- intermediate in the aqueous cleavage of the Si-Br bond of Si(SiH3)3-Br (a cluster model of silicon after a halogen's etch) by HF, 2 further explicit waters, etchant at 1 mol/L, associative path; at this point: adduct: ωB97M-V/SMD//B3LYP-D4 bond order (Wiberg) of the Si–Br linkage to the departing fragment 0.27, intrinsic atomic orbital (IAO) charge on the Si center 0.42 e, charge of the departing Br atom in the intrinsic atomic orbital basis -0.69 e, WBI of the newly formed Si–F bond 0.44
- second transition state in the aqueous cleavage of the Si-Br bond of SiH(SiH3)2-Br (a cluster model of silicon after a halogen's etch) by HF2⁻, 3 further explicit waters, etchant at 1 mol/L, associative path; at this point: Si-Br breaks: ωB97M-V/SMD//B3LYP-D4 bond order (Wiberg) of the Si–Br linkage to the departing fragment 0.56, intrinsic atomic orbital (IAO) charge on the Si center 0.58 e, charge of the departing Br atom in the intrinsic atomic orbital basis -0.52 e